4H-SiC (P63mc), B on C's site next to N on C's site, in its lowest form at each charge / DD-r²SCAN (remark: its two charges lie on unlike sites or axes; not checked against measurements) / (0/1+) donor level above the valence band: 0.44 eV / pressure derivative of the (+1/0) level position above the valence-band maximum: 2 meV/GPa / pressure dependence of the (+1/0) level depth below E_C, d(E_C − E_T)/dP: 1 meV/GPa
the aqueous reaction CH3C(O)OOH + GeH3(GeH3) → CH3COOH + GeH2(OH)(GeH3), undissociated molecules at 1 mol/L in pure water, no explicit solvent / PBE0-D3(BJ)/SMD//B3LYP-D4 (remark: checked against only a few measurements) / change in Gibbs energy on reaction at 25 °C: -349.7 kJ/mol
4-layer stack of MoSi2N4 in AbBcBbA BcCaCcB CaAbAaC AbBcBbA stacking, stacking listed bottom to top, anions in uppercase / r²SCAN+rVV10 (remark: not checked against measurements) / VBM at Γ relative to the vacuum level above: -5.061 eV / share of the VBM partial charge density in layer 1 from the bottom: 89 % / share of the VBM partial charge density in layer 2 from the bottom: 11 % / share of the VBM partial charge density in layer 3 from the bottom: 0.00 % / share of the VBM partial charge density in layer 4 from the bottom: 0.00 % / CBM at K vs. vacuum (top surface): -3.560 eV
α-cristobalite SiO2(101) with 4.9 single silanols per nm², surface O atom (bonded to Si, and to Si of the adsorbate; 0.1 Å above the adsorbate-free surface's top heavy atom) beside the adsorbed product of the step O-SiMe2(NMe2)* + H → O-SiMe2* + HNMe2 (earlier: SiMe2(NMe2)2 binds at O-H and loses NMe2 as HNMe2), coverage 0.61 per nm² / PBEsol ΔSCF on r²SCAN+rVV10 geometries (remark: its lab check passed, but had no case like this; the product may have lower forms) / O 1s BE (vs. E_vac of the adsorbate-free surface, one-point calibration to experiment): 537.74 eV / E_B(O 1s) − E_B(substrate O 1s): -0.21 eV
single Rh_ad on Si(111) with all top-layer Si atoms singly Cl-terminated / DFT-PBEsol (remark: the same calculation in r2SCAN+rVV10 missed its lab check on metal adatoms; the adatom is metastable, as it's lower once it enters or rearranges the surface; it lies within the top layers, so is no ordinary adatom) / adsorption energy relative to the free atom (negative = bound): -5.053 eV
single Bi atom on freestanding 1T-PtSe2 monolayer with two Se vacancies at nearest sites on opposite faces, as adsorbed / r²SCAN+rVV10 / Bader charge of Bi: 0.69 e / m_Hirshfeld(Bi): 0.18 Bohr magnetons / total magnetic moment: 1 Bohr magnetons / shortest bismuth–platinum distance: 2.69 Å
molybdenite (MoS2) (P6_3/mmc), Si(S), under the most favourable growth conditions for the dopant, Δμ_Si = -0.59 eV and Δμ_S = -1.33 eV relative to the elemental phases / r²SCAN+rVV10 with HSE06 band edges (remark: the defect may not keep this charge in a larger cell; not checked against measurements) / E_f(q = +1, E_F = E_VBM): 3.33 eV
IrIn3 (Pnma), structure optimized with r2SCAN, axes chosen so that b > a > c / DFT-PBEsol / ballistic conductance per unit area across the (001) plane: 0.376 ×10¹⁵ S/m² / ballistic conductance per unit area across the (100) plane: 0.365 ×10¹⁵ S/m² / ballistic conductance per unit area across the (010) plane: 0.378 ×10¹⁵ S/m² / ballistic conductance per unit area across the (110) plane: 0.345 ×10¹⁵ S/m² / ballistic conductance per unit area across the (101) plane: 0.360 ×10¹⁵ S/m² / ballistic conductance per unit area across the (011) plane: 0.363 ×10¹⁵ S/m²